* VSi2 (space group P6222), C40 structure, in shear on (0001) along [-12-10], other stresses relaxed: RPBE true shear stress τ at γ = 19.2% 21.1 GPa, true shear stress τ at γ = 20% 21.2 GPa, true shear stress τ at γ = 21% 21.0 GPa, true shear stress τ at γ = 24.5% 7.69 GPa
* reaction Ir(EtCp)(chd)(g) + 3/2 O3(g) → Ir(s) + cyclo[C(CHCH3)CHCHCHCH](g) + C6H6(g) + 3/2 O2(g) + 3/2 H2O(g), chd: 1,3-cyclohexadiene: ωB97M-V with measured sublimation enthalpies (remark: this method missed its lab check) enthalpy of reaction at 298 K -5.81 eV
* tin-doped Hf0.5Zr0.5O2, antipolar orthorhombic phase (Pbca), dopant concentration 6.25% of cation sites, clamped to the polar phase's (001) plane at 0% biaxial strain, in its own lowest orientation, one quasi-random Hf15Zr15Sn2O64 cell: r2SCAN+rVV10 effective coordination number (ECN) of Sn 6.9, average bond length of Sn 2.129 Å, effective coordination number (ECN) of Hf 6.9, average bond length of Hf 2.135 Å, effective coordination number (ECN) of Zr 6.8, average bond length of Zr 2.148 Å
* hydroxylated α-Al2O3(0001), with 15.3 bridging OH per nm², reaction O-H* + Sn(OMe)4 → O-Sn(OMe)3* + MeOH (first ligand exchange), 1.37 nm² cell: transition-state theory on rev-vdW-DF2//r2SCAN+rVV10 (remark: r2SCAN+rVV10 missed its lab check on barriers; the products lie above the transition state) base-10 log of the elementary-step rate constant, in s⁻¹, from the adsorbed initial state at 100 °C 11.1, base-10 log of the elementary-step rate constant, in s⁻¹, from the adsorbed initial state at 200 °C 11.5, base-10 log of the elementary-step rate constant, in s⁻¹, from the adsorbed initial state at 300 °C 11.8, base-10 log of the elementary-step rate constant, in s⁻¹, from the adsorbed initial state at 400 °C 11.9
* bare TiC(100), ordered monolayer of the carboxylic acid C5H10O2 (R-COOH → RCOO* + ½ H2, R = butyl), 5.36 molecules per nm², 1 per cell: rev-vdW-DF2 count of tail torsion angles in the gauche state 0 per cell, average number of bonds between adsorbate and surface, Nb 2 per molecule, average distance from the adsorbate's O to the surface Ti atoms it is bonded to 2.06 Å
* Ru(0001) with no preadsorbed species, band of the bend of CH bonded to two C and Ru (mixed with the C-C stretch of CH bonded to two C and Ru; the highest in wavenumber of 7 such; one mode per cell) at the reacting site after the step C5H5* → C5H4* + H* (earlier: Cp is adsorbed alone), 1.0 nm² cell: DFT-PBEsol (remark: such values missed their lab check in r2SCAN+rVV10; the product may have lower forms) ω_harm 1275 1/cm
* reactant-side complex (gas-phase protolysis, Sn(CH3O)3Cl + CH3OH → Sn(CH3O)4 + HCl), singlet: PBE0-D3(BJ)//ωB97X-D3(BJ) (remark: not checked against measurements) H(298 K) − ΣH(free reactants, 298 K) -43.0 kJ/mol
* the product complex of the gas-phase abstraction Ru(C2H5)Cp(CO)2 + F → Ru(CH3CH)Cp(CO)2 + HF, doublet: ωB97M-V//ωB97X-D3(BJ) (remark: not checked against measurements) H(298 K) − ΣH(free reactants, 298 K) -195.2 kJ/mol
* amorphous InGaZnO4 of low density (5.24 g/cm³), metal atom (of those within 4 Å) whose 1s level changes most at interstitial H (charge +1): DFT-r2SCAN (remark: such values missed their lab check; a learned potential made the glass; some sites aren't minima in HSE06; some sites include a lasting rearrangement of the glass) gallium-71 quadrupolar coupling magnitude C_Q averaged across 13 sites where the atom is gallium 15.8 MHz, absolute ⁷¹Ga C_Q (lowest of 13 sites where that metal is Ga) 7.0 MHz, maximum magnitude of C_Q(⁷¹Ga) over 13 such Ga sites 28.4 MHz, 1σ scatter in the magnitude of C_Q(⁷¹Ga) over 13 sites occupied by Ga 5.9 MHz
* otherwise H-terminated 4H-SiC(0001) with bilayer steps, reaction SiH3* + H* → SiH2* + H2(g) (elimination from an adsorbed fragment; the group's H leaves with the other site's H) at an atom of a step's edge and a top atom bonded to it (C-SiH3 and Si-H), 2.62 nm² cell: r2SCAN+rVV10 ZPE correction to the activation barrier, measured from the start of the path -0.13 eV, ZPE correction to the reaction energy, with separated products as the final state -0.19 eV
* S-covered W(110) at a coverage of 14.2 S atoms/nm², starting from the clean surface, 0.85 nm² cell: r2SCAN+rVV10 (remark: a rebuilt layer, which a real surface needn't reach) mean Bader charge before modification of surface W bonded to 2 S of the added atoms -0.07 e, post-modification mean Bader charge of surface W bound to 2 added S 0.48 e, mean d(W–W) of intact back bonds, pre-modification, surface W receiving 2 added S 2.717 Å, average length of the unbroken W–W back bonds after surface modification, for surface W atoms with 2 added S attached 2.732 Å
* amorphous phase of In-Ga-Zn-O with 2:1:2 cation stoichiometry, O atom (bonded to 2 In and 2 Zn at 2.04 to 2.13 Å), defect-free, quenched sample 5: LAK on r2SCAN geometries (remark: such values missed their lab check; a learned potential made the glass) ¹⁷O quadrupole coupling constant (C_Q) -2.21 MHz
* Ga_Al near the a-Al2O3/a-InGaZnO4 interface, 4.9 Å into the amorphous Al2O3 from interface 2, at a site bonded to 5 O: HISS (remark: one site in one model; shallow levels aren't counted) Fermi-level-independent charge state in the band gap of amorphous InGaZnO4 0.00 e
* tetragonal germanium dioxide, vacancy–antimony defect pair (V_Ge–Sb_Ge), charge -3, atom: Sb with 6 O at 1.86 to 2.05 Å, part of the defect: PBEsol ΔSCF on r2SCAN geometries (remark: such values missed their lab check, which had only other elements) Sb 3d core-level binding energy shift relative to substitutional Sb on the Ge site in charge state +1 -1.75 eV
* interstitial H near the interface of Al2O3 on As-terminated GaAs(001), 1.0 Å into the GaAs from interface 2, the lower As-terminated (001) face of GaAs against Al2O3, bonded to 1 As at charge +1, bonded to 1 As at charge -1: DFT-HSE06 (remark: one site in one model; this method missed its lab check; includes rebonding) ΔQ (+1/-1) 19.0 amu^½ Å
* alpha-quartz SiO2 (space group P3221), Hf on Si's site next to interstitial Li, charge 0, spin 1/2, about C2 symmetry, nucleus: O with 1 Si at 1.59 Å, 1 Li at 1.82 Å and 1 Hf at 2.04 Å, 2.04 Å from the atom with the most spin, mean of 2 alike: DFT-HSE06 (remark: this charge is never the stable one) isotropic part of the ¹⁷O hyperfine tensor -23.2 MHz, uniaxial hyperfine constant b of the oxygen-17 nucleus (A∥ = a + 2b) -4.21 MHz, eQV_zz/h at the ¹⁷O nucleus -2.96 MHz, asymmetry of the EFG tensor 0.40, atomic spin population (Voronoi partitioning) 0.065 electrons, s-orbital spin population in the atom's PAW sphere 0.002 electrons